First-principles data

With rev-vdW-DF2, we obtain for Ni(CO)4 adsorbed on Al/Ni-terminated NiAl(110) precovered with 3.2 CH3 per nm² (0.94 nm² cell) (remark: it may split as it lands) a shortest adsorbate-surface Ni-Ni bond length of 2.53 Å, a shortest Ni–Al bond length between adsorbate and surface of 2.69 Å, a shortest C–Ni bond length between adsorbate and surface of 1.79 Å, a longest Ni-C bond length in the adsorbate of 2.12 Å and a longest C-O bond length in the adsorbate of 1.18 Å.